Calculated properties

formula & space group & system & theory & remark & result \\
\hline
C49 HfSi2 & Cmcm & compare: mixture & BEEF-vdW & - & DFT formation energy E_form (BEEF-vdW) -0.529 eV atom⁻¹; σ(ΔE_f) over the BEEF-vdW ensemble 0.197 eV atom⁻¹; ensemble spread of the energy of decomposition into competing phases 72 meV atom⁻¹; proportion of ensemble members predicting it to be more stable than the competing-phase mixture 52 % \\
Ga₂MgZr₂(111) & No. 127 & - & r²SCAN & - & surface formation energy 1.84 J m-2 \\
Al₃PtSc₃Si₂ & No. 189 & - & r²SCAN & - & mass density 5.04 g/cm³; ΔE vs. competing phases -41 meV atom⁻¹; atomization energy per atom 5.14 eV atom⁻¹; density of states at the Fermi level 0.41 per eV per atom \\
Ca₂OSb₂Sr₂ & No. 139 & - & r²SCAN+rVV10 & - & B_0 51 GPa \\
wurtzite-stannite copper zinc germanium sulfide(110) & No. 31 & - & r²SCAN & - & surface formation energy 0.34 J m-2 \\
chalcopyrite AgAlSe2 & I-42d & wavelength: 355, thickness: 2000, diameter: 50, bias: 3, gap: HSE06, bands: semilocal, hole mobility: 310 & a device simulation on DFT inputs & with an input set by hand & μ_p in the photodiode 310.0 cm2/V·s \\
Mo2Te3Se & P3m1 & - & HSE06 & - & calculated bandgap 1.01 eV \\
Ni₄O₁₂P₃ & No. 122 & - & r²SCAN+U & - & mass density 4.45 g/cm³; ΔE vs. competing phases 42 meV atom⁻¹; density of states at the Fermi level 0.36 per eV per atom \\
ferroelectric LiTaO3 & R3c & gap: HSE06, wavelength: 589, thickness: 500 & r²SCAN with independent particles and HSE06's gap, at 589 nm & - & refractive index at 589 nm (for photon energies below the direct gap) 2.12; double refraction at 589 nm (if that is longer than the direct-gap wavelength) 0.023 \\
AsP₃Sn₂Zn₂(111̄) & No. 5 & - & r²SCAN & - & surface formation energy 0.78 J m-2 \\
Rh₅TaTi₆ & No. 71 & - & r²SCAN & - & formation energy from the elements -0.70 eV atom⁻¹ \\
Gd₂O₅Ti(010) & No. 62 & - & r²SCAN+U & - & surface formation energy 1.10 J m-2 \\
LiTlSe & P4/nmm & - & MPB, on r²SCAN+rVV10 with the gap of HSE06 & - & minimum waveguide pitch (two guides, λ = 1550 nm) 1265 nm \\
Ca3Ga3Al & C2/m & - & r²SCAN & - & B_0 47 GPa \\
Mg2MnFe3 & P63/mmc & - & r²SCAN & - & mass density 5.09 g/cm³; ΔE vs. competing phases 155 meV atom⁻¹; atomization energy per atom 3.29 eV atom⁻¹; density of states at the Fermi level 0.45 per eV per atom \\
Ag2TeSe2 & C2/m & - & r²SCAN+rVV10 & - & middle principal plasma frequency normalised by the highest 0.88; solar absorption efficiency of a flat surface 57 %; luminous transmittance in daylight (200 nm film) 0.00 %; −ε′/ε″ (555 nm) 0.00; optical reflectance for 555 nm light 46 %; variation of reflectance R with polarisation at 555 nm 39 points \\